DFT results

r2SCAN-D4/SMD//B3LYP-D4 run on H3PO4-assisted hydrolysis of the Si–N bond in the silicon nitride cluster model Si(OH)3-NHSiH3 in aqueous solution, 3 further explicit waters, etchant at 1 mol/L, associative path (remark: this method missed its lab check; the change with temperature is unreliable; ωB97M-V's Si-N barriers are far below those from measured etch rates) finished: log10 of the Eyring rate per bond in s⁻¹ (80 °C, 1 mol/L of etchant) = 5.9, log10 of the Eyring rate per bond in s⁻¹ (160 °C, 1 mol/L of etchant) = 5.2
r2SCAN+rVV10//rev-vdW-DF2 run on Mo(C2H5)Cl3(ads) → Mo(C2H4)Cl3(ads) + H(ads) on the Mo(110) surface (remark: this method puts whole depositions too far uphill; a bond is so stretched that an adsorbate may be little more than its pieces) finished: reaction energy (each species adsorbed separately) = -0.95 eV
transition-state theory on optB88-vdW//r2SCAN+rVV10 run on W (110), bare, reaction [C2H5O]* + MoCl5 → Cl* + [C2H5O]MoCl4* at a full inhibitor layer of ethanol (bound by EtOH → C2H5O* + ½ H2; 6.7 per nm²), less one molecule per cell,, 1.48 nm² cell, gas at 10 Pa (remark: not checked against measurements; each molecule is taken to wait as the bound ion; from a constrained structure, not a true saddle; the adsorbed precursor is ionized, so this holds only at about one per cell; the reference layer relaxed to a lower form; the top may be a constrained point on the way into the layer; with estimated vibrations) finished: log10 of the rate constant of the reaction from the adsorbed state in s⁻¹ (400 °C) = 3.9
scalar-relativistic ωB97M-V run on O + Ne system (two neutral atoms in free space), lowest electronic state found, relative to the separate atoms (remark: not checked against measurements) finished: interaction energy (1.3 Å apart) = 4.559 eV, interaction energy (1.4 Å apart) = 3.573 eV, interaction energy (1.5 Å apart) = 3.013 eV, interaction energy (1.6 Å apart) = 2.030 eV, interaction energy (1.8 Å apart) = 0.845 eV, interaction energy (2 Å apart) = 0.338 eV
rev-vdW-DF2 run on SiCl2SiCl3 adsorbed on Si-terminated tetragonal MoSi2(112) precovered with 7.3 N per nm², 1.24 nm² cell (remark: the surface itself rearranges; the layer has a lower arrangement that the search missed; may include a further rebuilding of the surface) finished: net Bader charge on the adsorbate = -0.19 e, work function change on adsorption = 0.26 eV, highest harmonic wavenumber of the adsorbate = 571 cm-1
r2SCAN run on substitutional N on the O site in amorphous Ga-Zn-O (Ga:Zn = 1:1), at an O site originally bonded to Ga at 1.92 Å, Ga at 1.96 Å, Zn at 2.00 Å, Zn at 2.21 Å, Fermi level at the conduction band minimum, against ½N2 and ½O2 (remark: a learned potential made the glass; not checked against measurements, and a related check on crystals missed; a single hole may be bound too weakly; one site in one model) finished: formation energy (charge 0) = 4.68 eV
r2SCAN run on germanium-doped tetragonal ZrO2 (P42/nmc) at 6.25% cation substitution, dopants stacked in consecutive adjacent cation planes normal to the polar structure's c axis, stress-free, Zr30Ge2O64 cell (remark: the same calculation in r2SCAN+rVV10 missed its lab check) finished: mean static permittivity (at fixed strain) = 43.2, lowest principal static permittivity (at fixed strain) = 19.2, middle principal static permittivity (at fixed strain) = 52.1, highest principal static permittivity (at fixed strain) = 58.2
CCSD(T)//ωB97X-D3(BJ) run on gas-phase dissociative electron attachment e⁻ + AlMe2I → AlMe2 + I⁻ (remark: not checked against measurements) finished: thermochemical threshold energy at 0 K = 0.80 eV
PBEsol run on ScCu2 (I4/mmm) (remark: not checked against measurements) finished: electron-phonon coupling constant λ = 0.211, transport electron-phonon coupling constant λ_tr (along a) = 0.244, transport electron-phonon coupling constant λ_tr (along c) = 0.208, logarithmic average phonon energy ω_log = 15.1 meV
B2GP-PLYP-D3(BJ)//ωB97X-D3(BJ) run on the gas-phase dissociative ionization e⁻ + FeOF2 → FeF2⁺ + O + 2 e⁻ (remark: not checked against measurements; the double hybrid and the other functionals disagree; spin-contaminated; an electronic state is unsure) finished: thermochemical threshold energy at 0 K = 11.84 eV
r2SCAN+rVV10 run on O2 on bare low-quartz SiO2(0001) with siloxane bridges, coverage 0.70 per nm², intact finished: net Bader charge on the adsorbate = 0.00 e, vacuum level shift on adsorption = 0.01 eV, magnitude of the adsorbate's Hirshfeld spin moment = 1.99 μB
harmonic transition-state theory on RPBE//rev-vdW-DF2 run on the reaction Al(N(CH3)3)* → Al* + N(CH3)3* on Al/Ni-terminated NiAl(110) finished: log10 of the forward rate constant in s⁻¹ (200 °C) = 4.6, log10 of the forward rate constant in s⁻¹ (300 °C) = 6.2, log10 of the forward rate constant in s⁻¹ (400 °C) = 7.4, log10 of the backward rate constant in s⁻¹ (300 °C, per site at unit coverages) = 11.8
PBEsol run on wurtzite AlN (P63mc), Cl migration by the interstitial mechanism, path: the lowest for long-range travel, charge +1 (remark: not checked against measurements) finished: migration barrier = 1.37 eV, migration volume (positive if pressure raises the barrier) = 1.7 Å³, slope of the migration barrier with tensile biaxial strain in the (001) plane = -239 meV/%, slope of the migration barrier with tensile strain under uniaxial stress along [100] (minimum over orientations) = -111 meV/%, slope of the migration barrier with tensile strain under uniaxial stress along [100] (maximum over orientations) = -29 meV/%
scalar-relativistic ωB97M-V run on S + As system (two neutral atoms in free space), lowest electronic state found, classical scattering by the repulsive part of the potential, by centre-of-mass energy (remark: not checked against measurements) finished: momentum-transfer cross section (at 100 eV) = 3.54 Å², momentum-transfer cross section (at 300 eV) = 2.04 Å², momentum-transfer cross section (at 1000 eV) = 1.03 Å², momentum-transfer cross section (at 3000 eV) = 0.488 Å²
r2SCAN run on nickel monosilicide (NiSi) (Pnma), freestanding (100) thin film (t = 0.51 nm), 8 atomic layers, both faces Si-terminated and cut 0.87 Å above the next Ni layer (remark: not checked against measurements) finished: excess energy over the bulk crystal (0 K) = 0.669 eV/atom, excess energy per nominal surface area (0 K) = 2.31 J/m²
r2SCAN on r2SCAN+rVV10 geometries run on bare (0001)-oriented cobalt surface, reacted H2 (split into 2 × H (on Co)), coverage 1.19 per nm² (remark: other products may be lower) finished: work function with the adsorbate = 4.97 eV
r2SCAN+rVV10 run on O_S + O_S (top–bottom nearest neighbors) in MoS2 (2H, free-standing monolayer) (remark: not checked against measurements) finished: formation energy when neutral (from O2 gas and α-S) = -2.84 eV
PBEsol at r2SCAN's lattice run on indium gallium zinc oxide (InGaZnO4) (P2/m), N–N defect pair (NO–NO), Ga and Zn ordered in rows, charge +3, C1 symmetry (remark: further local modes may be missing) finished: bond length N-N (at the defect) = 1.181 Å
r2SCAN run on zincblende zinc monoselenide, C at the Zn position (CZn) (remark: this charge state isn't settled) finished: local moment on the C atom (charge +1, in its PAW sphere) = 0.38 μB, local moment on the C atom (charge -1, in its PAW sphere) = 0.34 μB, local moment on the C atom (charge -3, in its PAW sphere) = 0.38 μB
rev-vdW-DF2 run on bare (100)-oriented copper surface, ordered monolayer of the phosphonic acid C4H11O3P (R-PO(OH)2 → RPO3* + H2, R = butyl) (remark: not checked against measurements; a small difference, which magnifies errors) finished: reaction energy per added molecule (on going from 3.94 to 4.51 per nm², negative if favourable) = 0.9 eV, reaction energy per added molecule (on going from 4.51 to 5.26 per nm², negative if favourable) = 3.4 eV
r2SCAN + a Boltzmann size-effect model run on γ2′-AuCd, (011) top surface, current in that plane and perpendicular to [100], single crystal with fully diffuse surfaces (remark: not checked against measurements; its bulk resistivity comes from a calculation that missed its lab check) finished: thin-film resistivity at 295 K (5 nm thick) = 15.4 μΩ cm, thin-film resistivity at 295 K (10 nm thick) = 11.9 μΩ cm, thin-film resistivity at 295 K (20 nm thick) = 10.1 μΩ cm
LC-ωPBE-D3(BJ)/SMD//B3LYP-D4 run on aqueous cleavage of the Si-O bond of Si(CH2Cl)(OH)2-OSiH3 (a cluster model of a low-k film or a silane's monolayer) by water (helped by H3PO4), 3 further explicit waters, etchant at 1 mol/L, associative path (remark: this method missed its lab check) finished: Gibbs energy of the reactant complex relative to the separated reactants (25 °C) = 15.3 kJ/mol, Gibbs energy of the intermediate relative to the separated reactants (adduct, 25 °C) = 88.2 kJ/mol, Gibbs energy of the product complex relative to the separated reactants (25 °C) = 33.2 kJ/mol
ωB97M-V/SMD//B3LYP-D4 run on the first transition state in the aqueous cleavage of the Ta-O bond of TaO(OH)2-OTaO(OH)2 (a cluster model of Ta2O5) by HO2⁻ (keeping its O-O bond), 3 further explicit waters, etchant at 1 mol/L, a path on which the metal first binds the new group; at this point: Ta-O forms finished: Ta-O Wiberg bond order (bond to the leaving group) = 0.52, intrinsic atomic orbital charge on the central Ta = 1.94 e, intrinsic atomic orbital charge on the leaving O = -0.81 e, Ta-O Wiberg bond order (forming bond) = 0.05
r2SCAN+rVV10//rev-vdW-DF2 run on Al(C2H5)3Cl* → Al(C2H5)2Cl* + C2H5* on Al/Sc-terminated Al3Sc(111) (remark: this method puts whole depositions too far uphill) finished: reaction energy (each species adsorbed separately) = -0.84 eV